r2SCAN+D3(BJ)-ATM predicts that CaIrO<sub>4</sub> (P2<sub>1</sub>/c) (remark: doubtful: it includes the strain energy of another functional's geometry) has a formation energy of -1.60 eV/atom. DFT (r2SCAN) predicts that a neutral vacant indium site (site 3 of 5) in AsGaIn<sub>5</sub>P<sub>5</sub> (P3m1) (supercell size: 48 atoms, reference: pure elements) (remark: doubtful) has a formation energy of 4.27 eV. r2SCAN+rVV10 gives Ge substituting for As in K2Ca2PAs (P4mm) (1 in 4) a net spin moment of the cell of 1 μB and a largest spin moment on one atom of 0.429 μB. DFT (PBEsol) predicts that AlGa<sub>5</sub>InSb<sub>7</sub> (Cm) (widely separated impurity pair) has an interaction energy of the pair (negative for attraction) of -0.015 eV. DFT (r2SCAN) gives a germanium dopant on a tin site in L12 Ni<sub>3</sub>Sn (sublattice concentration 1/8) a lattice constant a of 3.674 Å, a mean distance from the doped site to its 12 nearest neighbours of 2.540 Å and a change in volume per atom of -1.490 %. hybrid DFT (HSE06) gives a zinc dopant on a cobalt site in Co<sub>2</sub>Si<sub>2</sub>Zr (I4/mmm) (sublattice concentration 1/10) a substitution energy of 1.55 eV. r2SCAN+rVV10 gives an oxygen dopant on a fluorine site (site 4 of 5) in F<sub>11</sub>NaVZr<sub>2</sub> (C2/m) (sublattice concentration 1/22) a calculated widest gap near the Fermi level of 1.997 eV and a calculated gap between filled and empty levels of 0.000 eV. DFT (PBEsol) gives the (100) surface of BaGePRh<sub>2</sub> (I4mm) (8.0 Å thick film) a surface energy of 1.29 J/m2.